First-principles data

elementary step RhH(CO)4* → Rh(CO)4* + H* on CO-covered Rh(111) with 6.0 preadsorbed CO per nm², cell cross-section 1.01 nm^2; rev-vdW-DF2 (remark: this method missed its lab check on clean surfaces' barriers; a ligand is bound by another atom than usual; an adsorbed state may be short-lived; it may split as it lands; the layer rearranges into a higher form than its reference, and a lower one may exist); activation energy from the adsorbed reactant: 0.21 eV
conversion of surface-bound CH3OH to surface-bound CH3O and one H adatom on Ru(0001) with acac preadsorbed at an areal density of 2.5 nm⁻², 1.59 nm² cell, acac: acetylacetonate; r²SCAN+rVV10//rev-vdW-DF2 (remark: the same calculation in rev-vdW-DF2 missed its lab check on clean surfaces' barriers); activation energy from the adsorbed reactant: 0.79 eV; activation barrier for the back reaction starting from separately adsorbed products: 1.20 eV
the reaction N2O* → NO* + N* on Ir(111) precovered with 1.9 (EtCp) per nm², 1.61 nm² cell; r²SCAN+rVV10//rev-vdW-DF2 (remark: the same calculation in rev-vdW-DF2 missed its lab check on clean surfaces' barriers); activation energy from the adsorbed reactant: 0.72 eV; saddle-point energy with respect to the gaseous reactant: -0.33 eV
reaction Ni(Me-amd)2* → Ni(Me-amd)* + Me-amd* on Ni/Si-terminated NiSi(111) precovered with 5.2 Cl per nm², 1.54 nm² cell, Me-amd: N,N'-dimethylacetamidinate; optB88-vdW//rev-vdW-DF2 (remark: the same calculation in rev-vdW-DF2 missed its lab check on clean surfaces' barriers; the layer rearranges into a higher form than its reference, and a lower one may exist; the saddle has no imaginary mode on a rigid slab; the surface itself rearranges; the search may have missed a lower arrangement of the layer); activation energy from the adsorbed reactant: 0.05 eV
N2H4* → 2 NH2* on NH-precovered Mo(321) (12.6 NH/nm²), cell cross-section 1.11 nm^2; rev-vdW-DF2 (remark: this method missed its lab check on clean surfaces' barriers; the barrier may be too high, as the path starts above the reactants' lowest state); activation energy from the adsorbed reactant: 0.52 eV; activation barrier for the back reaction starting from separately adsorbed products: 4.46 eV; difference in gas-referenced transition-state energy between the covered and clean surfaces (covered − clean): 1.13 eV